formula	space group	case	method	remark	result
orthorhombic TaMo	Cmmm, No. 65	(100) surface plane, 8.1 Å thick film	GGA-PBE	-	calculated band gap 0.00 eV
hexagonal TaSiC2	P63mc, No. 186	-	GGA-PBE	without LO-TO splitting	highest zone-center phonon frequency 714 cm-1
3R-MoSe2	-	ultrathin sheet, N = 4 layers	PET-OMat-S+D3(BJ) (machine-learned potential)	-	cleavage energy 0.59 J/m2
trigonal ZrSi3C4	P3m1, No. 156	-	WC	-	calculated band gap 0.50 eV
trigonal ordered Sn0.25Si0.25Ge0.5	P3m1, No. 156	+2% biaxial strain in the (0001) plane	GGA-PBE	-	density of states within about 0.4 eV of the Fermi level 0.109 states/eV per atom
α-Ge	-	(311) surface plane, hydrogen-terminated film, 8.7 Å thick	HSE	-	calculated smallest direct gap 2.105 eV
trigonal PbSiC2	P3m1, No. 156	-	GGA-PBEsol	-	calculated gap between filled and empty levels 0.046 eV
tetragonal LaRu2P2	I4/mmm, No. 139	Co_Ru, 1-in-10 replacement	GGA-PBEsol	-	lattice constant a 3.973 Å; lattice constant c 10.75 Å; mean distance from the doped site to its 4 nearest neighbours 2.254 Å; change in volume per atom -0.629 %
tetragonal In2GaP3	I-4m2, No. 119	(100) surface plane, 6.1 Å thick film	PBE+D3(BJ)	doubtful: it includes the strain energy of another functional's geometry	surface energy 0.89 J/m2
CoPt2Cu	Pmmm	(110) surface, 8.6 Å film	GGA-PBEsol	-	net magnetic moment 0.66 μB/atom
hexagonal HfGa	P-6m2, No. 187	(11-20) surface plane, 10.9 Å thick film	GGA-PBEsol	-	density of states within about 0.2 eV of the Fermi level 0.811 states/eV per atom
tetragonal Ti2PdZn	P4/mmm, No. 123	Zn_Ti^{0}, (001)-oriented, in-plane biaxial strain of +2%, supercell size 32 atoms	GGA-PBEsol	-	mean outward shift of the defect site's first shell of neighbours -0.023 Å; largest shift of a host atom 0.127 Å
hexagonal MoP	P-6m2, No. 187	-	GGA-PBEsol	-	density of states within about 0.2 eV of the Fermi level 0.393 states/eV per atom; mean Fermi velocity 6.181 10⁵ m/s
monoclinic SnGeBi2Sb2Te8	Cm, No. 8	-	PBE+D3(BJ)	-	volume 31.8 Å³/atom
rhombohedral Na2TaNbO6	R3, No. 146	-	GGA-PBE	-	density 5.626 g/cm³; mean distance to the nearest neighbour 2.022 Å; lattice constant a 5.543 Å; lattice constant c 13.84 Å; mean distance from Na to its 6 nearest neighbours 2.518 Å
orthorhombic ordered Hf0.5Ti0.5Si2	Amm2, No. 38	(010) surface plane, 3.6 Å thick film	GGA-PBE	-	mean distance to the nearest neighbour 2.440 Å; distance between the film's outermost nuclei 4.671 Å; shortest distance between two atoms 2.350 Å
rhombohedral Al4P2AsSb	R3m, No. 160	(11-20) surface plane, 4.0 Å thick film	r²SCAN+rVV10	-	surface energy 0.73 J/m2
antifluorite Li2S	-	(110) surface plane, 10.1 Å thick film	HSE	-	ionization energy 6.16 eV
GeSi2O6	C2	neutral Ge vacancy, 36-atom cell	WC	-	net spin moment of the cell 4 μB; largest spin moment on one atom 0.853 μB
Zr2TaTiSi8	C222	-	PET-OMat-S (machine-learned potential)	-	bulk modulus 136 GPa
orthorhombic Na2CdCl4	Pbam, No. 55	Cl_i^{0}, 28-atom supercell	GGA-PBEsol	-	largest shift of a host atom 0.280 Å
tetragonal CuBiOTe	P4/nmm, No. 129	(100) surface plane, 8.1 Å thick film	PET-OMAD-S (machine-learned potential)	-	surface energy 0.40 J/m2
WTe2	Pmn21	-	r²SCAN+rVV10	-	density of states within about 0.4 eV of the Fermi level 0.227 states/eV per atom
In3Al2AsSb4	Cm	-	DFT-LDA	-	volume 30.1 Å³/atom